Calculated properties

a free-standing (110) film of 8 cation layers cut from rutile (P42/mnm) TiO2, bare by r²SCAN on r²SCAN+rVV10 geometries (remark: not checked against measurements; these methods wrongly put other TiO2 phases below rutile) -> formation energy from the bulk rutile polymorph (P42/mnm) 95.6 meV per cation